Computed values

DSH run on beta-GaS in P6₃/mmc, shear strain of +1.2% between the [11̄00] and [0001] directions finished: theoretical direct band gap = 3.309 eV [experiment: unstrained GaS (P63/mmc): smallest direct gap = 2.83 eV (single crystal, 298 K, peak position, possibly excitonic, reflection peak)]
sX-LDA run on LiCuGa2Se4 in I-42m, on the lattice of LiCuAl2Se4 finished: theoretical direct band gap = 1.770 eV
HSE06 run on Cu₂ZnBr₄ in I4̄2m finished: theoretical direct band gap = 2.883 eV
HSE06 run on CsBaAs in P4/nmm, fixed CsBaP cell finished: theoretical direct band gap = 1.500 eV
r²SCAN+D3(BJ) run on HfSeTe in P3m1, +3% biaxial strain in (0001), no Poisson relaxation finished: theoretical direct band gap = 1.108 eV
HSE06 run on rocksalt PbTe in Fm3̄m finished: theoretical direct band gap = 1.223 eV [experiment: smallest direct gap = 0.32 eV (rocksalt, 300 K)]
PBEsol run on Ba2NF in R-3m, at 8 GPa finished: theoretical direct band gap = 0.548 eV
HSE06 run on InGaAlAs₃ in Cc finished: theoretical direct band gap = 1.459 eV
HSE06 run on SrCaSn3O8 in Cm finished: theoretical direct band gap = 4.529 eV
HSE06 run on rocksalt CdS in Fm3̄m, -0.5% isotropic strain within the (110) plane finished: theoretical direct band gap = 2.770 eV, E_strained − E_unstrained = 0.442 meV atom⁻¹, average in-plane normal stress (+ tensile, − compressive) = -0.702 GPa [experiment: unstrained CdS (greenockite, P63mc): band gap = 2.4 eV]
GW (G0W0 from HSE06) run on half-Heusler TiPtGe, at a pressure of 12 GPa finished: theoretical direct band gap = 2.538 eV
HSE06 run on SbAlO2S in P4mm finished: theoretical direct band gap = 3.337 eV, orientationally averaged effective hole mass (harmonic average) = 0.450 m_e
GW (G0W0 from HSE06) run on AuAlS2 in Pccm finished: theoretical direct band gap = 2.777 eV
evGW0@r²SCAN run on Al2Se5 in I4/m, +2% uniaxial strain along [100], other dimensions held finished: theoretical direct band gap = 2.884 eV
HSE06+D3(BJ) run on MgSnO3 in P21/m finished: theoretical direct band gap = 3.466 eV
optB88-vdW run on Sr₂Ge₄Te₅S in C2/m finished: theoretical direct band gap = 1.084 eV
vdW-DF2 run on MgCd₂SeSTe in Cm, +3% isotropic strain within the (001) plane finished: theoretical direct band gap = 0.640 eV
DD-RSH-CAM run on zincblende CdTe in F4̄3m finished: theoretical direct band gap = 1.730 eV [experiment: band gap = 1.5 eV (sphalerite, at Γ)]
HSE06 run on SnPb₄SeTe₄ in C2/m, under uniaxial strain of -1% in the [001] direction finished: theoretical direct band gap = 0.793 eV, E_strained − E_unstrained = 0.466 meV atom⁻¹, uniaxial stress (tension positive) = -0.440 GPa
GW (G0W0 from r²SCAN) run on SnSi3O8 in Cmmm finished: theoretical direct band gap = 6.314 eV
r²SCAN0 run on RbBaSbCl₆ in P312 finished: theoretical direct band gap = 5.382 eV
HISS run on Ag₂HgSiSe₄ in I4̄2m finished: theoretical direct band gap = 1.454 eV
HSE06 run on Rb₂AgInI₄ in P2/m finished: theoretical direct band gap = 3.409 eV
HSE06 run on Na₂PtS₂ in Immm finished: theoretical direct band gap = 2.679 eV, orientationally averaged effective hole mass (harmonic average) = 1.043 m_e